1. AuCu2 (P-3m1), neutral missing gold atom, 27-atom simulation cell, Cu-rich chemical potentials: GGA-PBE E_f 0.52 eV
2. AgSnSe2 (R-3m), neutral Se-on-Sn antisite, 28-atom cell, from the pure elements: GGA-PBEsol (remark: doubtful: it includes the strain energy of another functional's geometry) E_f 1.71 eV
3. MgCd5S3Se3 (Pm), neutral missing selenium atom (next to 4 Cd), 24 atoms per supercell, pure elements as reference: GGA-PBEsol E_f 2.63 eV
4. IrPtPd2Si4 (Pm), neutral oxygen interstitial, 32 atoms per supercell, pure elements as reference: GGA-PBEsol E_f -0.96 eV
5. PtS2 (P-3m1), neutral Pt interstitial, 27-atom cell, S-rich: PBE+D3(BJ) E_f 4.05 eV
6. ZrVC2 (P4/mmm), neutral C vacancy (next to 4 V and 2 Zr), under +1.5% of biaxial strain in the (001) plane, 32-atom cell, from the pure elements: r²SCAN E_f -1.32 eV
7. Ba2ZrSnO6 (P4/mmm), neutral missing oxygen atom (next to 2 Zr), 30 atoms per supercell, pure elements as reference: GGA-PBEsol E_f 6.54 eV
8. Ta3V3B4 (P2/m), neutral missing boron atom (site 1 of 2), 30 atoms per supercell, pure elements as reference: PET-OMAD-S (machine-learned potential) E_f 2.69 eV
9. Li6SbAs (R-3m), neutral missing lithium atom (next to 1 As, 4 Li and 3 Sb), 32 atoms per supercell, pure elements as reference: MACE-MPA-0 (machine-learned potential) E_f 0.62 eV
10. A15 triniobium germanide (Pm-3n), neutral missing germanium atom, 32-atom simulation cell, Nb-rich chemical potentials: GGA-PBEsol E_f 3.34 eV
11. TaNbAl6 (P4/mmm), neutral missing aluminum atom (next to 8 Al, 2 Nb and 2 Ta), 32 atoms per supercell, pure elements as reference: GGA-PBE E_f 2.57 eV
12. HfTiSe4 (P-3m1), neutral missing titanium atom, 24 atoms per supercell, pure elements as reference: PBE+D3(BJ) E_f 5.78 eV
13. Bi2In2As3Br3, neutral missing bromine atom (site 3 of 3) in a sheet, 20 atoms per supercell, pure elements as reference: rVV10 E_f 1.66 eV
14. Zr2Pt3S3Se7 (P3m1), neutral missing zirconium atom (next to 6 Se), 45 atoms per supercell, pure elements as reference: r²SCAN+D3(BJ) E_f 8.11 eV
15. In3Al2PAs4 (Cm), neutral phosphorus-on-arsenic antisite defect (next to 4 In), 30 atoms per supercell, pure elements as reference: PET-OMat-S (machine-learned potential) E_f -0.07 eV
16. WMoSi4 (Cmmm), neutral missing tungsten atom, 48 atoms per supercell, pure elements as reference: r²SCAN E_f 3.46 eV
17. ZrTiN2 (P-6m2), neutral O interstitial, 36-atom cell, from the pure elements: GGA-PBE (remark: doubtful: it includes the strain energy of another functional's geometry) E_f 0.64 eV
18. SnGe7SSe7 (Pm), neutral native germanium interstitial, 32 atoms per supercell, pure elements as reference: rVV10 E_f 1.62 eV
19. In2Ga4AsSb5 (Pm), neutral missing antimony atom (site 2 of 5), 24 atoms per supercell, pure elements as reference: GGA-PBEsol E_f 2.52 eV
20. PbSi4Ge5 (Cm), neutral lead-on-silicon antisite defect (site 4 of 4), 30 atoms per supercell, pure elements as reference: DFT-LDA (remark: doubtful: it includes the strain energy of another functional's geometry) E_f 0.30 eV
21. CuPt (P4/mmm), neutral Pt vacancy (next to 4 Cu and 8 Pt), 24-atom cell, Pt-rich: r²SCAN+rVV10 (remark: doubtful: it includes the strain energy of another functional's geometry) E_f 1.51 eV
22. Na3OCl (Pm-3m), neutral O vacancy, 40-atom cell, from the pure elements: MACE-MPA-0 (machine-learned potential) E_f 5.40 eV
23. PbSnS2 (Amm2), neutral sulfur-on-lead antisite defect, 24 atoms per supercell, pure elements as reference: PET-OMat-S (machine-learned potential) E_f 2.55 eV
24. CoNi3Si8 (Pmmm), neutral missing silicon atom (next to 2 Co, 2 Ni and 6 Si), 24 atoms per supercell, pure elements as reference: GGA-PBEsol E_f 1.98 eV
25. SnSiO4 (Cmmm), neutral Si-on-Sn antisite, 24-atom cell, from the pure elements: GGA-PBEsol E_f -2.67 eV
26. YAl2In2N5 (R3m), neutral aluminum-on-indium antisite defect (site 2 of 2), 40 atoms per supercell, pure elements as reference: PET-OMat-S (machine-learned potential) E_f -2.27 eV
27. BN (boron nitride) (Fmm2), neutral missing boron atom, 24-atom simulation cell, N-rich chemical potentials: SevenNet-l3i5 (machine-learned potential) (remark: doubtful: it includes the strain energy of another functional's geometry) E_f 7.48 eV
28. Si4CGe3 (Amm2), neutral missing germanium atom (site 2 of 2), 32 atoms per supercell, pure elements as reference: PET-MAD-S 1.6 (machine-learned potential) E_f 1.44 eV
29. Sb4Se3Te3 (P1), neutral missing antimony atom (site 1 of 4), 30 atoms per supercell, pure elements as reference: PET-OMAD-S+D3(BJ) (machine-learned potential) E_f 1.25 eV
30. Al2PAs (P3m1), neutral As vacancy, under +1.2% of biaxial strain in the (0001) plane, 36-atom cell, from the pure elements: r²SCAN (remark: doubtful: it includes the strain energy of another functional's geometry) E_f 4.80 eV
31. In2NP (P3m1), neutral missing nitrogen atom, 36 atoms per supercell, pure elements as reference: DFT-LDA (remark: doubtful: it includes the strain energy of another functional's geometry) E_f 1.20 eV
32. Cu2HgSnS4 (I-42m), neutral Sn vacancy, 32-atom cell, from the pure elements: GGA-PBE E_f 3.26 eV